Computed values

RPBE predicts that the (001) face of tetragonal PrCoGe (P4/nmm) (remark: on (001), next to Pr) has a barrier to splitting adsorbed CO2 in RPBE of 0.97 eV and an energy of CO2's fragments side by side in RPBE of -0.47 eV.